Simulation summary

Crystal, Space group, System, Method, Remark, Result
"Cl-doped α-Ga2O3 (space group R-3c), 1.04% Cl on the O sublattice, 6.5×10²⁰ cm⁻³", -, "periodic charge-neutral doping, pristine r2SCAN lattice constants, SOC not included", TASK on r2SCAN geometries, the same calculation in HSE06 missed its lab check, "theoretical band gap change of the undoped host at the same electron concentration in a jellium background -0.018 eV; m*_opt (undoped host + jellium, same electron concentration) 0.387 m₀; unscreened plasma frequency of the undoped host with the same number of electrons in a jellium background 1.52 eV"
hexagonal MoP, P-6m2, "Pd_{Mo}, chemical potentials bounded by the elemental phases or spontaneous vacancy formation, competing compounds not considered", PBEsol on r2SCAN geometries, not checked against measurements, dissolution energy of Pd from bulk Pd (Mo-rich) 1.73 eV; dissolution energy of Pd from bulk Pd (P-rich) 0.21 eV
a-HfO2 with 6.7 F/nm², -, "ligand transfer F* + Ga(CH3)3 → CH3* + GaF(CH3)2, which hands CH3 to a top Hf atom (originally bonded to 5 F and 1 O), lateral cell area of 1.19 nm²", HSE06-D3(BJ)//r2SCAN+rVV10, "r2SCAN+rVV10 missed its lab check on barriers; a higher saddle may lie on the way; a lower path may exist; a more strongly bound state lies off this path; one patch of a glass that a learned potential made; the barrier may be largely the molecule's release from another site; the saddle may be that of another motion; the surface is metastable, as it has a lower form", "overall activation energy with desorption included, taken as the largest climb from any state to a later one 1.98 eV"
a Ge dangling bond (backed by two Si and one Ge) near the interface of SiO2 on relaxed Si0.5Ge0.5(001), -, "1.4 Å into the Si0.5Ge0.5 from interface 1, total charge 0, reaction: Ge• + H2O → Ge-OH + H", HSE06 + transition-state theory with a kT/h prefactor, "one path at one site in one model; the released atom ends up bonded, not free; not checked against measurements", log10 of the zero-point-energy-corrected forward reaction frequency in Hz (s⁻¹) at 125 °C -4.9; log10 of the zero-point-energy-corrected forward reaction frequency in Hz (s⁻¹) at 400 °C 2.6; log10 of the ZPE-corrected reverse rate constant in s⁻¹ at 125 °C 3.8; log10 of the ZPE-corrected reverse rate constant in s⁻¹ at 400 °C 7.8
"bare, unpassivated NiSi(010) (space group No. 62, Pnma setting, b shortest)", -, "surface Ni atom (bonded to 5 Si, and to Ti of the adsorbate; 0.1 Å below the adsorbate-free surface's top heavy atom) beside reacted TiBr4 (split into Br3Ti (on Ni and Si) and Br (on Si)), adsorbate coverage of 0.89 per nm²", r2SCAN ΔSCF on r2SCAN+rVV10 geometries, "its lab check passed, but had no case like this; the thin slab distorts; the surface is metastable, as it has a lower form; other products may be lower", Ni 2p3/2 relative binding energy (substrate line set to zero) -0.28 eV; initial-state Ni 2p3/2 chemical shift referenced to the substrate signal -0.25 eV; final-state contribution to the Ni 2p3/2 core-level shift relative to the substrate peak -0.03 eV
amorphous indium gallium zinc oxide with an atomic ratio of In:Ga:Zn = 5:1:6, -, "O atom (bonded to 4 Zn at 1.96 to 2.04 Å), quenched, defect-free, sample ID 6", HSE06 on r2SCAN geometries, such values missed their lab check; a learned potential made the glass, ¹⁷O quadrupolar coupling constant C_Q -2.56 MHz
4H-SiC, -, "Ga_{Si}–B_{C} center, 4H polytype, charge 0, on the C site with 4 Si at 1.89 Å and the Si site with 4 C at 1.89 to 1.90 Å, atom: Si with 3 C at 1.87 to 1.91 Å and 1 B at 1.92 Å, 1.9 Å from the defect", PBEsol ΔSCF on r2SCAN geometries, such values missed their lab check; the frozen core may make Si's shifts 10 to 20% too large, Si 2p core-level shift relative to the same site in the perfect crystal -0.57 eV; Si 2p binding energy minus its site-averaged value in the defect-free lattice -0.59 eV
amorphous indium gallium zinc oxide with an atomic ratio of In:Ga:Zn = 1:4:1, -, "Ga atom (bonded to 5 O; 3.58 Å from the defect) at interstitial H (charge +1; as a hydroxyl; nearest metals Zn at 2.4 Å, Ga at 2.6 Å, In at 2.7 Å, Ga at 2.9 Å and Ga at 3.3 Å)", LAK on r2SCAN geometries, "such values missed their lab check; a learned potential made the glass; the sign means little, as η is near 1", gallium-71 quadrupolar coupling C_Q -18.7 MHz
Al(C2H5)3 adsorbate on gamma-TiAl(110) (Al termination) precovered with I at 6.6 nm⁻², -, simulation cell of 1.37 nm² in the surface plane, RPBE//rev-vdW-DF2, the same calculation in rev-vdW-DF2 missed its lab check on clean surfaces; the surface itself rearranges; an adsorbed state may be short-lived; it may split as it lands; may include a further rebuilding of the surface; it binds differently on the clean surface, shift in adsorption energy vs. the clean surface (positive if weaker) 0.16 eV
gaseous SiClI2, -, name: chlorodiiodosilyl radical, binary-encounter-Bethe (BEB) theory on G0W0 levels//ωB97X-D3(BJ), not checked against measurements, E(σ_max) for electron-impact ionization 56 eV
N on O's site near the interface of SiO2 on the polar faces of GaN, -, "2.3 Å into the amorphous SiO2 from interface 1, the Ga face, (0001), of GaN against SiO2, at a site bonded to 2 Si", TASK, one site in one model; the same calculation in HSE06 missed its lab check, "E(0/-1) − E_V, with E_V of GaN 1.18 eV"
hydroxyl-covered wurtzite-type ZnO(0001) bearing 5.6 bridge-bonded OH groups per square nanometer, -, "N atom (in C6H15InN; bonded to 3 C; accepting an H bond from O) of the adsorbed product of the step O-H* + InMe2(dmp) → O-InMe(dmp)* + CH4 (dmp = 3-dimethylaminopropyl), adsorbate coverage of 0.92 per nm²", r2SCAN ΔSCF on r2SCAN+rVV10 geometries, "its lab check passed, but had no case like this; the slab has an unscreened polarization field; the slab's own field lowers the top's lines by roughly 0.2 eV against the substrate's; the product may have lower forms", "N 1s BE (vs. E_vac of the adsorbate-free surface, one-point calibration to experiment) 403.11 eV"
hexagonal BN, -, "Si_{B}–Be_{B} center, at the measured lattice, charge +1, spin 1/2, about C1 symmetry, nucleus: N with 3 B at 1.44 to 1.48 Å, 2.51 Å from the atom with the most spin", DD-PBE0 on HSE06 geometries, -, isotropic part of the nitrogen-14 hyperfine tensor 2.30 MHz; ¹⁴N dipolar HFCC A_dip (A∥ = A_iso + 2A_dip) 3.13 MHz; e²Qq/h (¹⁴N) -0.30 MHz; net unpaired spin inside the atomic Voronoi polyhedron 0.060 electrons
α-cristobalite SiO2(101) with 4.9 single silanols per nm², -, "reaction Ge-O-H* + SiH3(NiPr2) → Ge-O-SiH3* + HNiPr2 (next cycle's ligand exchange; following O-H* + GeCl4 → O-GeCl3* + HCl and then O-GeCl3* + H2O → O-GeCl2(OH)* + HCl and then O-GeCl2(OH)* + H2O → O-GeCl(OH)2* + HCl and then O-GeCl(OH)2* + H2O → O-Ge(OH)3* + HCl; the grafted Ge is bonded to one O of the surface), 1.63 nm² cell", rev-vdW-DF2//r2SCAN+rVV10, not checked against measurements, "E_ads before reaction (negative = bound) -0.92 eV; ΔE from infinitely separated reactants to infinitely separated products -0.44 eV; energy of reaction ΔE_r at the most favourable site studied (reactants and products both separated) -0.70 eV; energy of reaction with all products still adsorbed, relative to the isolated reactants -1.06 eV; gaseous product desorption energy 0.62 eV"
an As dangling bond (backed by two Ga) with O in place of the As near the interface of Al2O3 on As-terminated GaAs(001), -, "0.7 Å into the GaAs from interface 1, the upper As-terminated (001) face of GaAs against Al2O3", HISS, one site in one model; one charge is only metastable; the defect moves or rebonds away from this site; the carrier is trapped on other atoms nearby; its depth differs with its charge; the same calculation in HSE06 missed its lab check, "E(+2/+1) − E_V, with E_V of GaAs -0.90 eV"
A-type La2O3, -, "O_{i}–H_{i} center, charge +1, at a 6-fold site of O, C1 symmetry, local vibrational mode: the highest of 4, mainly a stretch of O-H", r²SCAN, the neighbours' giving way would lower it by roughly 3%, single-mode anharmonic fundamental ν_01 3273 cm-1; anharmonic first-overtone frequency 6271 cm-1; anharmonically corrected fundamental band position after H-to-D exchange 2438 cm-1; anharmonicity-corrected H/D isotopic wavenumber ratio 1.343; relative anharmonic correction to the harmonic frequency -7.0 %